{"compound": "gas-phase dissociation TaEt → Ta + C2H5", "method": "CCSD(T)//ωB97X-D3(BJ)", "remark": "not checked against measurements; an atom's spin-orbit lowering may be too small", "bond dissociation energy at 0 K [eV]": 2.28}
{"compound": "initially bare α-Al2O3(0001), after adsorbing 10.2 HF per nm²", "system": "1.37 nm² cell", "method": "HSE06//r2SCAN+rVV10", "remark": "a rebuilt layer, which a real surface needn't reach", "shift of the vacuum level from the unmodified surface (against the potential deep in the slab) [eV]": 1.44}
{"compound": "gas-phase abstraction Ru(dmpd)2 + CH3 → Ru(CH3C(CH2)CHC(CH2)CH2)(dmpd) + CH4", "system": "dmpd: 2,4-dimethylpentadienyl", "method": "transition-state theory with Eckart tunneling on ωB97M-V//ωB97X-D3(BJ)", "remark": "not checked against measurements", "log10 of the reaction probability per collision (100 °C, high-pressure limit)": -9.0, "log10 of the reaction probability per collision (200 °C, high-pressure limit)": -8.1, "log10 of the reaction probability per collision (300 °C, high-pressure limit)": -7.4, "log10 of the reaction probability per collision (400 °C, high-pressure limit)": -6.9}
{"compound": "surface reaction NH3* + O* → NH2* + OH* on the Si-terminated TaSi2(10-12) surface", "method": "rev-vdW-DF2", "remark": "not checked against measurements; the surface itself rearranges", "reaction energy (each species adsorbed separately) [eV]": 0.03}